Relaxed structures from a DFT study of randomly placed Ru atoms on Al sites in Ru2Al3 (I4/mmm); 12.0 per 100 lattice sites, or 20% of the Al sites, begun with parallel moments

They can include metastable forms, forms that only their symmetry keeps from distorting, and reference structures, such as a clean host or a free molecule. Many lattices were held, and may come from another functional. Learned potentials proposed many of the starting structures, and made any amorphous part.

A periodic cell (96 Al and 104 Ru atoms, net moment 3.7 μB), relaxed in PBEsol with the lattice free:
200
Lattice="12.1885 -6.0877 0.0101 -6.1056 -12.1981 -0.0022 -0.0103 0.003 -14.5486" pbc="T T T"
Ru -0.06 -15.217 -14.488
Ru -3.069 -12.169 -14.538
Al -0.051 -12.199 -14.525
Al 6.026 -9.19 -14.526
Ru -3.119 -8.896 -14.544
Ru -3.041 -6.284 -14.451
Al 3.061 -6.105 -14.466
Al 6.063 -6.133 -14.454
Ru 9.153 -6.169 -14.359
Al 3.03 -3 -14.447
Ru -1.281 -7.727 -13.316
Ru 4.57 -16.729 -13.185
Ru 7.405 -13.682 -13.158
Ru 4.546 -13.681 -13.063
Ru -4.626 -10.597 -13.117
Ru 10.738 -7.706 -13.057
Ru 1.494 -7.601 -13.129
Ru -1.55 -4.577 -13.133
Ru 7.627 -4.517 -13.129
Ru 1.486 -13.7 -13
Ru 1.518 -10.685 -13.008
Ru 4.559 -10.656 -12.957
Ru 7.668 -10.715 -13.03
Ru -1.529 -10.594 -13.022
Ru 7.6 -7.752 -13.009
Ru 1.395 -4.598 -13.008
Ru -1.581 -13.706 -12.929
Ru 4.597 -7.613 -12.914
Ru 4.551 -4.548 -12.917
Ru 1.467 -1.475 -12.946
Al -3.096 -9.005 -11.937
Al 3.066 -15.22 -11.799
Ru -2.918 -6.329 -11.792
Ru 9.147 -6.087 -11.788
Al 6.001 -18.13 -11.735
Al 5.986 -15.218 -11.707
Al -0.014 -12.167 -11.684
Al 3.044 -12.202 -11.702
Al 6.094 -12.157 -11.666
Al -3.109 -12.087 -11.734
Al 0.106 -9.089 -11.696
Al 2.981 -9.102 -11.74
Al 2.944 -6.078 -11.734
Al 6.188 -6.025 -11.689
Al 6.136 -3.067 -11.668
Al 6.124 -9.225 -11.624
Al 9.225 -9.168 -11.647
Ru -0.305 -6.275 -11.591
Al -0.044 -3.157 -11.575
Al 2.897 -3.128 -11.645
Ru 7.617 -13.767 -10.314
Ru 7.834 -4.51 -10.257
Ru 4.413 -16.659 -10.248
Ru 1.533 -7.52 -10.248
Ru 1.295 -4.825 -10.167
Al -1.584 -13.719 -10.113
Al 1.522 -13.75 -10.062
Al 1.522 -10.654 -10.052
Al 4.541 -10.674 -10.052
Al -1.537 -10.565 -10.11
Al -4.645 -10.495 -10.1
Al 4.544 -7.605 -10.131
Al 7.642 -7.504 -10.136
Al 10.678 -7.399 -10.15
Ru -1.572 -4.65 -10.068
Al 4.576 -4.601 -10.142
Al 1.454 -1.441 -10.128
Al 4.601 -13.739 -10.014
Al 7.862 -10.802 -10.045
Al -1.635 -7.726 -10.037
Ru -3.087 -12.1 -8.896
Ru 2.943 -3.094 -8.9
Ru 6.099 -18.201 -8.752
Ru -0.034 -15.228 -8.802
Ru -0.071 -12.194 -8.817
Ru 3.035 -12.21 -8.801
Ru 6.159 -9.176 -8.825
Ru 0.011 -9.139 -8.755
Ru 3.044 -9.132 -8.767
Ru 9.211 -8.876 -8.807
Ru 3.021 -6.098 -8.762
Ru 6.117 -6.091 -8.81
Ru -0.06 -2.912 -8.769
Ru 6.048 -15.21 -8.671
Ru 6.194 -12.171 -8.735
Ru -3.105 -9.153 -8.653
Ru -0.126 -6.27 -8.7
Ru 9.13 -6.04 -8.662
Ru 3.039 -15.221 -8.628
Ru -3.057 -6.296 -8.589
Ru -1.687 -4.53 -7.45
Al 4.587 -7.689 -7.37
Al 1.399 -4.543 -7.377
Al 4.556 -4.481 -7.409
Ru -1.771 -13.688 -7.312
Al 1.432 -13.668 -7.27
Al 4.525 -10.72 -7.29
Ru 7.811 -10.482 -7.273
Al 1.517 -7.688 -7.257
Al 7.583 -4.569 -7.319
Ru 1.731 -1.452 -7.291
Al 4.597 -16.756 -7.231
Al 4.588 -13.655 -7.215
Al 7.553 -13.739 -7.151
Al -4.599 -10.659 -7.211
Al -1.511 -10.684 -7.231
Al 1.502 -10.678 -7.246
Al 10.775 -7.519 -7.22
Ru 7.625 -7.771 -7.118
Al -1.548 -7.745 -7.145
Ru 6.013 -6.053 -5.996
Ru 3.102 -6.012 -5.987
Ru -0.008 -6.054 -5.866
Ru 2.947 -15.313 -5.804
Ru 5.956 -9.18 -5.842
Ru 9.13 -6.11 -5.775
Ru 3.029 -3.175 -5.835
Ru 0.044 -3.054 -5.815
Ru 6.03 -3.139 -5.842
Ru 6.049 -15.235 -5.682
Ru -6.046 -12.189 -5.696
Ru -0.059 -12.227 -5.726
Ru 3.005 -12.21 -5.743
Ru 6.091 -12.126 -5.73
Ru 0.029 -9.138 -5.678
Ru 3.065 -9.1 -5.718
Ru 9.343 -9.041 -5.695
Ru -3.042 -6.075 -5.733
Ru -3.062 -12.154 -5.65
Ru -3.054 -9.15 -5.633
Al -1.54 -13.815 -4.498
Al 1.47 -13.791 -4.504
Al 4.487 -13.75 -4.463
Al 7.626 -10.544 -4.543
Al 1.57 -7.484 -4.5
Al 4.599 -7.487 -4.491
Al -1.438 -4.586 -4.452
Al 1.548 -1.597 -4.463
Al 4.485 -16.761 -4.422
Al 7.578 -13.693 -4.402
Al 1.54 -10.682 -4.444
Al 4.508 -10.674 -4.42
Al -4.61 -10.616 -4.375
Al -1.492 -10.637 -4.396
Al -1.479 -7.578 -4.409
Al 10.758 -7.568 -4.36
Ru 7.453 -7.537 -4.428
Ru 1.691 -4.694 -4.294
Ru 4.566 -4.714 -4.276
Ru 7.496 -4.694 -4.314
Ru 2.899 -15.299 -3.011
Al 6.074 -12.119 -2.863
Al 0.077 -9.118 -2.866
Al 9.082 -9.058 -2.864
Al 5.978 -15.231 -2.85
Al 3.013 -12.254 -2.831
Al -6.083 -12.18 -2.809
Al -3.044 -12.186 -2.832
Al -0.014 -12.22 -2.823
Al 9.13 -12.124 -2.827
Al -3.034 -9.116 -2.808
Al 3.057 -9.082 -2.838
Al 6.129 -9.078 -2.813
Al 9.026 -6.16 -2.805
Al 0.108 -5.994 -2.788
Al 0.106 -3.153 -2.819
Al 3.09 -3.159 -2.769
Al 6.093 -3.153 -2.781
Al 6.102 -6.109 -2.701
Al 3.083 -6.04 -2.683
Ru 7.57 -13.681 -1.577
Ru 1.541 -10.695 -1.59
Ru 4.557 -10.642 -1.577
Ru -1.48 -7.6 -1.585
Ru 4.482 -16.779 -1.527
Ru 1.487 -13.754 -1.484
Ru -1.544 -13.727 -1.527
Ru 4.535 -13.697 -1.541
Ru 7.63 -10.664 -1.496
Ru -4.576 -10.63 -1.55
Ru -1.538 -10.645 -1.523
Ru 1.553 -7.605 -1.529
Ru 4.572 -7.614 -1.45
Ru 10.693 -7.618 -1.55
Ru -1.528 -4.565 -1.535
Ru 1.567 -1.514 -1.533
Ru 7.645 -4.584 -1.374
Ru 1.587 -4.54 -1.358
Ru 7.619 -7.629 -1.346
Ru 4.605 -4.561 -1.322
Al 6.037 -15.224 -0.103
Al 0.135 -9.26 -0.104
Al 0.046 -6.039 -0.063
Al 0.028 -0.016 -0.051
Al 3.038 -15.172 -0.038
Al 3.038 -12.164 0.004
Al 6.025 -12.108 -0.039
Al 3.068 -9.165 0.005
Al 9.159 -9.163 -0.035
Al 0.049 -3.038 -0.028

A periodic cell (96 Al and 104 Ru atoms, net moment 8.8 μB), relaxed in PBEsol with the lattice free:
200
Lattice="-12.1167 -0.009 -0.0008 0.0008 -0.0147 14.7808 0.0112 15.0819 -0.0161" pbc="T T T"
Al -9.05 0.024 0.026
Al -6.045 6.05 0.002
Ru -0.023 8.841 0.05
Al -3.004 9.069 0.039
Al -3.041 11.999 0.05
Al -9.092 6.02 0.051
Al -6.063 9.043 0.146
Al -0.02 11.991 0.052
Ru -6.049 12.073 0.134
Al -6.078 15.072 0.059
Al -9.071 9.044 0.187
Al -9.016 11.981 0.196
Ru -10.597 1.533 1.338
Ru -1.492 1.514 1.252
Ru -4.485 4.483 1.326
Ru -7.573 4.489 1.367
Ru -1.502 4.555 1.373
Ru -10.619 13.599 1.383
Ru -1.502 13.578 1.392
Ru -4.508 1.491 1.476
Ru -10.64 4.528 1.492
Ru -7.587 1.511 1.564
Ru -4.494 7.505 1.564
Ru -10.627 10.5 1.64
Ru -1.492 10.524 1.586
Ru -4.527 10.567 1.555
Ru -7.558 13.605 1.648
Ru -4.497 13.615 1.614
Ru -10.606 7.484 1.662
Ru -7.566 7.498 1.658
Ru -1.542 7.503 1.663
Ru -7.573 10.56 1.713
Al -0.039 0.085 2.676
Al -0.065 2.961 2.677
Al -5.99 3.051 2.691
Al -2.877 0.105 2.829
Al -2.971 3.006 2.755
Al -9.101 3.063 2.829
Al -5.994 5.886 2.771
Al -12.096 12.164 2.846
Al -9.226 0.035 2.852
Al -6.014 0.077 2.934
Al -9.032 5.871 2.913
Al -3.067 5.862 2.876
Al -0.044 5.917 2.877
Al -5.999 9.007 2.921
Al -3.049 9.03 2.906
Al -0.016 9.02 2.935
Al -6.012 12.101 2.903
Al -2.951 12.121 2.858
Al -9.198 12.171 2.95
Al -9.075 9.003 2.988
Ru -1.419 1.596 4.307
Ru -7.366 4.401 4.307
Ru -4.585 4.371 4.334
Ru -4.441 10.588 4.304
Ru -10.815 13.812 4.335
Al -7.578 1.629 4.527
Al -10.604 7.433 4.523
Al -7.513 7.406 4.502
Al -4.526 7.429 4.535
Al -10.64 10.571 4.508
Al -7.556 10.583 4.454
Al -1.539 10.582 4.534
Al -7.598 13.644 4.474
Al -4.437 13.616 4.494
Al -10.768 1.486 4.597
Al -4.426 1.649 4.565
Al -10.659 4.45 4.598
Al -1.55 4.35 4.645
Al -1.548 7.452 4.553
Al -1.417 13.736 4.618
Ru -6.04 0.083 5.739
Ru -9.073 9.016 5.731
Ru -6.008 9.052 5.746
Ru -9.125 12.108 5.736
Ru -9.05 5.929 5.809
Ru -0.016 9.028 5.788
Ru -6.017 12.074 5.759
Ru -9.113 0.053 5.875
Ru -9.111 3.019 5.894
Ru -6.023 5.899 5.895
Ru -3.048 5.961 5.895
Ru -0.029 5.975 5.865
Ru -3.036 9.04 5.85
Ru -2.993 12.089 5.886
Ru 0.007 12.085 5.898
Ru -2.976 0.07 5.971
Ru -6.07 3.083 6.038
Ru -0.024 0.045 6.141
Ru -3.015 3.011 6.085
Ru -0.02 2.978 6.078
Al -7.593 10.557 7.22
Al -4.558 13.589 7.216
Al -10.614 7.517 7.317
Al -7.583 7.528 7.263
Ru -10.569 10.525 7.321
Al -4.563 10.528 7.276
Al -10.535 13.55 7.333
Al -7.585 13.593 7.251
Ru -7.593 1.496 7.385
Al -4.572 1.52 7.406
Al -7.641 4.495 7.436
Al -4.504 7.549 7.355
Al -1.52 7.529 7.4
Al -1.486 10.526 7.357
Al -10.554 1.556 7.506
Al -10.613 4.517 7.473
Al -4.49 4.516 7.486
Al -1.493 4.531 7.523
Al -1.525 1.543 7.559
Ru -1.529 13.58 7.582
Ru -6.073 6.067 8.747
Ru -9.077 9.025 8.74
Ru -6.07 9.105 8.726
Ru -6.003 14.968 8.748
Ru -9.101 6.089 8.85
Ru -12.054 12.047 8.797
Ru -9.006 12.056 8.763
Ru -6.034 12.13 8.752
Ru -3.225 12.053 8.777
Ru -12.101 9.034 8.862
Ru -3.053 9.151 8.925
Ru -12.05 15.006 8.913
Ru -9.018 15.02 8.909
Ru -3.225 15.019 8.866
Ru -6.031 2.962 8.951
Ru -12.102 6.116 8.962
Ru -3.031 6.068 8.981
Ru -3.094 2.935 9.081
Ru -12.097 2.995 9.098
Ru -9.033 2.987 9.058
Al -7.567 7.592 10.125
Al -4.647 7.614 10.117
Al -7.495 10.596 10.135
Al -7.479 4.617 10.214
Al -10.533 10.481 10.162
Al -1.486 10.698 10.219
Al -10.521 13.477 10.182
Al -7.465 1.347 10.266
Al -10.572 4.631 10.271
Al -4.658 4.609 10.262
Al -1.524 4.558 10.292
Al -1.522 7.624 10.277
Ru -1.622 13.489 10.289
Al -1.458 1.329 10.364
Al -10.61 1.409 10.359
Ru -4.72 10.654 10.426
Ru -7.471 13.517 10.449
Ru -4.648 13.502 10.406
Ru -4.669 1.301 10.48
Ru -10.472 7.627 10.532
Ru -6.119 6.263 11.717
Ru -6.131 8.987 11.732
Ru -9.094 11.91 11.673
Ru -11.913 12.061 11.726
Al -9.028 3.043 11.836
Al -3.113 2.968 11.84
Al -3.133 6.088 11.845
Ru -12.004 14.742 11.833
Al -12.1 3.038 11.858
Al -6.03 2.981 11.927
Al -8.97 6.129 11.93
Al -3.129 9.163 11.868
Al -3.137 12.009 11.912
Al -9.095 14.922 11.909
Al -3.039 14.947 11.892
Al -12.059 6.138 11.95
Al -12.033 9.102 11.97
Al -8.981 9.138 11.956
Al -6.057 14.951 12.04
Al -6.122 12.012 12.064
Ru -10.557 1.519 13.145
Ru -1.503 1.46 13.125
Ru -1.52 4.584 13.128
Ru -7.599 1.464 13.227
Ru -7.525 4.549 13.207
Ru -10.571 4.589 13.207
Ru -4.587 4.567 13.189
Ru -1.594 7.599 13.152
Ru -1.522 13.418 13.22
Ru -4.537 1.442 13.301
Ru -4.616 7.601 13.288
Ru -1.481 10.555 13.269
Ru -10.488 7.587 13.364
Ru -7.539 7.574 13.423
Ru -10.586 10.54 13.44
Ru -4.612 10.5 13.367
Ru -10.453 13.331 13.374
Ru -7.635 13.484 13.383
Ru -4.544 13.508 13.409
Ru -7.566 10.528 13.458
Ru -12.045 14.987 14.45
Al -3.008 3.016 14.645
Al -12.101 3.051 14.644
Ru -6.057 2.947 14.712
Al -9.074 3.028 14.712
Al -3.01 6.044 14.717
Al -3.012 15.048 14.739
Ru -0.03 6.24 14.751

A periodic cell (96 Al and 104 Ru atoms, net moment 2.8 μB), relaxed in PBEsol with the lattice free:
200
Lattice="12.1103 -6.0695 -0.0048 -6.0378 -12.104 0.0127 0.0136 -3.0183 -14.7324" pbc="T T T"
Al 3.097 -18.12 -14.716
Al -2.967 -15.102 -14.664
Al 3.063 -15.108 -14.698
Al 9.087 -15.142 -14.725
Al -2.976 -12.109 -14.668
Al 6.062 -12.12 -14.689
Al 6.061 -9.109 -14.729
Al 12.102 -9.097 -14.691
Al 6.065 -18.162 -14.615
Al 6.069 -15.132 -14.64
Ru -1.467 -7.547 -13.361
Ru -1.439 -10.601 -13.303
Ru 1.514 -10.585 -13.256
Ru 7.615 -10.573 -13.262
Ru 10.618 -10.587 -13.275
Ru 1.557 -7.53 -13.328
Ru 7.585 -7.526 -13.348
Ru 1.537 -4.546 -13.309
Ru 4.509 -19.691 -13.244
Ru -1.477 -16.732 -13.162
Ru 1.51 -16.685 -13.239
Ru -1.455 -13.611 -13.182
Ru 1.514 -13.608 -13.232
Ru 7.606 -13.605 -13.173
Ru 4.578 -10.531 -13.186
Ru 4.615 -7.55 -13.175
Ru 4.5 -16.676 -13.117
Ru 7.601 -16.671 -13.128
Ru -4.505 -13.659 -13.145
Ru 4.54 -13.603 -13.131
Al 0.019 -9.043 -12.011
Al 6.051 -18.212 -11.866
Al 0.028 -15.158 -11.895
Al 2.977 -15.135 -11.875
Al 6.085 -15.12 -11.869
Al 9.172 -12.146 -11.906
Al 2.989 -12.05 -11.881
Al 6.095 -12.033 -11.88
Al -2.932 -9.049 -11.933
Al 3.007 -9.046 -11.93
Al 9.001 -9.042 -11.921
Al 0.027 -6.06 -11.948
Al -3.002 -15.202 -11.85
Al -2.921 -12.064 -11.845
Ru 2.923 -18.27 -11.668
Ru -0.017 -12.047 -11.679
Ru 6.204 -8.951 -11.681
Ru 6.233 -6.214 -11.702
Ru 2.948 -6.077 -11.677
Ru 0.016 -3.086 -11.692
Ru 10.61 -7.712 -10.513
Ru -1.4 -10.423 -10.407
Ru -1.377 -7.644 -10.412
Ru 4.39 -7.563 -10.409
Al 4.527 -16.647 -10.296
Al 4.54 -13.575 -10.289
Al 7.619 -16.636 -10.244
Al -4.526 -13.655 -10.194
Al -1.446 -13.618 -10.195
Al 1.447 -13.565 -10.198
Al 7.626 -13.61 -10.24
Al 1.442 -10.558 -10.154
Al 10.657 -10.629 -10.202
Al 4.594 -10.449 -10.242
Al 4.566 -4.653 -10.246
Al 1.506 -4.576 -10.165
Al 1.5 -16.726 -10.134
Al 7.582 -10.518 -10.147
Al 7.547 -7.606 -10.068
Al 1.472 -7.53 -10.12
Ru 6.004 -18.2 -8.966
Ru 3.013 -15.124 -8.956
Ru 6.034 -15.14 -9
Ru 3.03 -12.056 -8.965
Ru 6.071 -12.065 -8.977
Ru 3.163 -18.234 -8.887
Ru 0.022 -15.189 -8.858
Ru -2.985 -15.137 -8.907
Ru -2.992 -12.072 -8.938
Ru 9.139 -12.109 -8.946
Ru -2.96 -9.03 -8.862
Ru -0.047 -12.047 -8.814
Ru 3.001 -9.064 -8.827
Ru 9.149 -9.047 -8.806
Ru -0.006 -6.061 -8.762
Ru 5.998 -6.079 -8.764
Ru 3.001 -6.039 -8.763
Ru 0.024 -3.058 -8.789
Ru -0.041 -9.063 -8.738
Ru 6.067 -9.03 -8.734
Al 7.539 -16.658 -7.473
Al 4.601 -13.548 -7.501
Ru -4.532 -13.616 -7.392
Al -1.504 -13.619 -7.376
Al 1.482 -13.566 -7.428
Al 7.561 -13.6 -7.444
Al 4.539 -10.598 -7.381
Al 7.608 -10.598 -7.368
Al 10.665 -7.644 -7.362
Al 4.505 -4.497 -7.36
Ru 1.711 -16.798 -7.269
Ru 4.343 -16.676 -7.331
Al -1.498 -10.593 -7.315
Al 1.53 -10.615 -7.287
Al 1.516 -7.552 -7.252
Al 4.501 -7.563 -7.33
Al -1.497 -7.528 -7.303
Ru 7.649 -7.403 -7.29
Al -1.506 -4.548 -7.289
Al 1.519 -4.52 -7.271
Ru 3.041 -14.941 -6.065
Ru 6.023 -18.166 -5.993
Ru 6.028 -15.127 -6.044
Ru -3.036 -12.1 -5.965
Ru 3.067 -12.139 -5.879
Ru 6.06 -12.11 -5.894
Ru 9.055 -12.116 -5.928
Ru -3.045 -9.074 -5.919
Ru 6.069 -9.056 -5.897
Ru 5.997 -6.001 -5.875
Ru 0.091 -15.157 -5.841
Ru 0.045 -12.169 -5.795
Ru 3.088 -9.065 -5.793
Ru 9.096 -9.033 -5.78
Ru 3.063 -6.035 -5.797
Ru 3.03 -2.994 -5.831
Ru 0.002 -9.098 -5.729
Ru 9.2 -6.196 -5.714
Ru 0.015 -6.043 -5.723
Ru 0.008 -3.036 -5.738
Al -4.558 -10.56 -4.658
Al 4.561 -16.535 -4.573
Al 7.536 -13.677 -4.593
Al 4.611 -13.674 -4.528
Al -1.535 -13.558 -4.506
Al -4.535 -13.537 -4.548
Al 1.566 -10.655 -4.494
Al -1.557 -10.635 -4.517
Al 4.587 -10.62 -4.531
Al 7.579 -10.631 -4.537
Al -1.592 -7.562 -4.521
Al 1.559 -7.58 -4.474
Al 7.472 -7.566 -4.482
Al 4.545 -4.513 -4.497
Ru 1.719 -16.49 -4.414
Al 10.729 -7.563 -4.373
Al -1.601 -4.611 -4.449
Al 1.559 -4.533 -4.447
Ru 1.666 -13.752 -4.305
Ru 4.659 -7.546 -4.296
Ru 6.202 -17.974 -3.054
Ru 6.107 -15.219 -3.038
Ru -0.065 -15.134 -3.013
Ru 8.946 -12.249 -3.01
Ru -3.125 -12.047 -3.04
Ru 6.058 -9.131 -3.015
Al 0.037 -12.196 -2.854
Al -0.005 -9.109 -2.859
Al 9.026 -9.1 -2.864
Al -0.024 -6.088 -2.874
Al 9.064 -5.99 -2.866
Al 6.11 -5.918 -2.859
Al 3.042 -12.194 -2.774
Al 6.15 -12.17 -2.806
Al -3.139 -9.11 -2.82
Al 3.11 -9.08 -2.839
Al 3.106 -6.11 -2.82
Al 0.035 -3.026 -2.82
Al 3.089 -2.94 -2.819
Al 3.101 -15.151 -2.744
Ru 1.549 -10.614 -1.565
Ru 1.536 -7.586 -1.574
Ru 10.621 -7.53 -1.601
Ru -1.545 -4.556 -1.581
Ru 1.557 -4.538 -1.597
Ru -1.548 -10.624 -1.524
Ru 4.597 -10.633 -1.515
Ru 7.585 -10.63 -1.462
Ru -1.554 -7.583 -1.517
Ru 4.616 -7.59 -1.469
Ru 7.548 -7.589 -1.53
Ru 1.506 -1.403 -1.48
Ru 4.647 -16.672 -1.445
Ru 1.501 -13.669 -1.441
Ru 7.55 -13.689 -1.384
Ru -1.527 -13.568 -1.428
Ru 4.614 -13.647 -1.423
Ru -4.574 -10.605 -1.36
Ru 4.536 -4.542 -1.431
Ru 7.563 -4.511 -1.444
Al 0.019 -6.069 -0.089
Al 9.101 -6.106 -0.056
Ru -0.021 -3.036 -0.089
Al -0.016 -15.121 -0.005
Al 0.021 -12.081 -0.004
Al 0.032 -9.108 -0.034
Al 3.056 -9.091 -0.002
Al 9.088 -9.088 -0.044
Al 3.024 -6.096 -0.021
Al 3.037 -3.034 -0.009
